DFT results

At the r2SCAN+rVV10 level, KHg2RhCl8 (potassium mercury rhodium chloride) in P-1, No. 2 shows a mean Bader atomic volume of potassium of 22.7 Å3, a mean Bader atomic volume of mercury of 21.2 Å3, a mean Bader atomic volume of rhodium of 12.9 Å3 and a mean Bader atomic volume of chlorine of 28.0 Å3.

According to r2SCAN+rVV10, C16H24AgKN4O12 in I4/m has a mean Bader atomic volume of potassium of 21.9 Å3, a mean Bader atomic volume of silver of 16.1 Å3, a mean Bader atomic volume of carbon of 7.0 Å3, a mean Bader atomic volume of oxygen of 18.0 Å3, a mean Bader atomic volume of nitrogen of 11.5 Å3 and a mean Bader atomic volume of hydrogen of 4.7 Å3.

At the r2SCAN+rVV10 level, Sr3Mg2Cu2Sb4 (strontium magnesium copper antimonide) in P-3m1, No. 164 shows a mean Bader atomic volume of strontium of 20.1 Å3, a mean Bader atomic volume of magnesium of 7.4 Å3, a mean Bader atomic volume of copper of 20.4 Å3 and a mean Bader atomic volume of antimony of 46.6 Å3.

At the r2SCAN level, FrMn5Se8 (francium manganese selenide) in C2/m, No. 12 shows a mean Bader atomic volume of francium of 37.6 Å3, a mean Bader atomic volume of manganese of 11.4 Å3 and a mean Bader atomic volume of selenium of 29.2 Å3.

At the r2SCAN level, Y2Fe2RhIr2B4 in Fmmm shows a mean Bader atomic volume of yttrium of 14.1 Å3, a mean Bader atomic volume of iron of 11.7 Å3, a mean Bader atomic volume of rhodium of 16.7 Å3, a mean Bader atomic volume of iridium of 17.4 Å3 and a mean Bader atomic volume of boron of 9.2 Å3.

At the r2SCAN level, MnAuSb2 (manganese gold antimonide) in Pm, No. 6 shows a mean Bader atomic volume of manganese of 13.7 Å3, a mean Bader atomic volume of gold of 22.9 Å3 and a mean Bader atomic volume of antimony of 25.6 Å3.

According to r2SCAN, intermetallic Cr2Al in I4/mmm, No. 139 has a mean Bader atomic volume of chromium of 14.1 Å3 and a mean Bader atomic volume of aluminum of 11.9 Å3.

According to r2SCAN, CaPt2Si3 (calcium platinum silicide) in C2/m, No. 12 has a mean Bader atomic volume of calcium of 12.7 Å3, a mean Bader atomic volume of platinum of 23.9 Å3 and a mean Bader atomic volume of silicon of 13.4 Å3.

According to r2SCAN, La4ScMg in P4/mmm has a mean Bader atomic volume of lanthanum of 35.1 Å3, a mean Bader atomic volume of scandium of 31.2 Å3 and a mean Bader atomic volume of magnesium of 29.8 Å3.

At the r2SCAN level, CuGaCr4S8 (copper gallium chromium sulfide) in F-43m, No. 216 shows a mean Bader atomic volume of copper of 14.0 Å3, a mean Bader atomic volume of gallium of 12.7 Å3, a mean Bader atomic volume of chromium of 9.6 Å3 and a mean Bader atomic volume of sulfur of 22.6 Å3.

At the r2SCAN level, intermetallic Pd2Cu3Ag2 in C2/m, No. 12 shows a mean Bader atomic volume of palladium of 16.3 Å3, a mean Bader atomic volume of copper of 11.8 Å3 and a mean Bader atomic volume of silver of 15.5 Å3.

According to r2SCAN, intermetallic Sc4ZrZn in P4/mmm, No. 123 has a mean Bader atomic volume of scandium of 17.2 Å3, a mean Bader atomic volume of zirconium of 37.0 Å3 and a mean Bader atomic volume of zinc of 30.3 Å3.

According to r2SCAN, intermetallic AgAu15In4 in P4/mmm, No. 123 has a mean Bader atomic volume of silver of 15.4 Å3, a mean Bader atomic volume of gold of 19.1 Å3 and a mean Bader atomic volume of indium of 15.4 Å3.

At the r2SCAN+rVV10 level, SrNiSb (strontium nickel antimonide) in P-6m2, No. 187 shows a mean Bader atomic volume of strontium of 19.8 Å3, a mean Bader atomic volume of nickel of 21.1 Å3 and a mean Bader atomic volume of antimony of 34.0 Å3.

At the r2SCAN level, intermetallic ScHfZrCu in P4mm, No. 99 shows a mean Bader atomic volume of scandium of 13.9 Å3, a mean Bader atomic volume of hafnium of 19.1 Å3, a mean Bader atomic volume of zirconium of 25.6 Å3 and a mean Bader atomic volume of copper of 21.6 Å3.

At the r2SCAN level, chalcopyrite ZnSiAs2 in I-42d shows a mean Bader atomic volume of zinc of 15.6 Å3, a mean Bader atomic volume of silicon of 13.6 Å3 and a mean Bader atomic volume of arsenic of 28.3 Å3.

According to r2SCAN+rVV10, Sr8Rh2N (strontium rhodium nitride) in C2/m, No. 12 has a mean Bader atomic volume of strontium of 33.9 Å3, a mean Bader atomic volume of rhodium of 51.0 Å3 and a mean Bader atomic volume of nitrogen of 23.5 Å3.

At the r2SCAN level, ordered Sr0.5Ca0.5Al in Cmcm, No. 63 shows a mean Bader atomic volume of strontium of 30.9 Å3, a mean Bader atomic volume of calcium of 38.2 Å3 and a mean Bader atomic volume of aluminum of 35.0 Å3.

At the r2SCAN+U level, Fr2LiCeCl6 (francium lithium cerium chloride) in Fm-3m, No. 225 shows a mean Bader atomic volume of francium of 42.4 Å3, a mean Bader atomic volume of lithium of 3.9 Å3, a mean Bader atomic volume of cerium of 19.6 Å3 and a mean Bader atomic volume of chlorine of 33.7 Å3.

According to r2SCAN, ordered Ga0.25Al0.75N in Pm, No. 6 has a mean Bader atomic volume of gallium of 9.0 Å3, a mean Bader atomic volume of aluminum of 3.8 Å3 and a mean Bader atomic volume of nitrogen of 16.2 Å3.

According to r2SCAN, intermetallic ScPtGa4 in Cmcm, No. 63 has a mean Bader atomic volume of scandium of 12.2 Å3, a mean Bader atomic volume of platinum of 23.1 Å3 and a mean Bader atomic volume of gallium of 17.0 Å3.

At the r2SCAN+rVV10 level, intermetallic Y8SnBi5 in I-4, No. 82 shows a mean Bader atomic volume of yttrium of 18.8 Å3, a mean Bader atomic volume of tin of 42.4 Å3 and a mean Bader atomic volume of bismuth of 43.0 Å3.

According to r2SCAN, V2WPd in Cmmm has a mean Bader atomic volume of vanadium of 11.3 Å3, a mean Bader atomic volume of tungsten of 18.0 Å3 and a mean Bader atomic volume of palladium of 17.3 Å3.

According to r2SCAN, ErCo3Ga2 in P6/mmm has a mean Bader atomic volume of erbium of 15.4 Å3, a mean Bader atomic volume of cobalt of 14.0 Å3 and a mean Bader atomic volume of gallium of 15.0 Å3.